Calculations on an H atom (of a hydroxyl; nearest O at 0.975 and 2.08 Å; its O has Zn at 2.00 Å (which has 5 O), Ga at 2.05 Å (6 O), In at 2.25 Å (6 O)) at interstitial H (charge -1; as a hydroxyl; nearest metals Zn at 2.5 Å, Ga at 2.8 Å, In at 2.9 Å, Zn at 3.0 Å and Ga at 3.1 Å) in amorphous InGaZnO4 (cooled at 270 K/ps) with LAK on r2SCAN geometries (remark: such values missed their lab check, which had only other elements; a learned potential made the glass; metals trap two of the electrons, and in HSE06 such forms are almost never as stable as charge +1; includes a lasting rearrangement of the glass) yield a ²H quadrupole coupling constant C_Q of 0.267 MHz and a η (EFG) of 0.00.